DFT results

- Pca2_1 Hf0.5Zr0.5O2 (011) slab in vacuum (16 cation layers), polar axis along c, alternating Hf and Zr planes, clean surfaces: r2SCAN+rVV10 (remark: not checked against measurements; includes the effect of the field from its faces' net charge; it may have no barrier to the lower form; only metastable) excess normal force per unit width per face along the 5.25 Å cell edge (positive in tension) -3.09 N/m, surface excess stress per side of the slab, at right angles to the 5.25 Å cell axis (negative if compressive) 0.86 N/m, excess shear stress per face along the 5.25 Å cell edge (absolute value) 0.06 N/m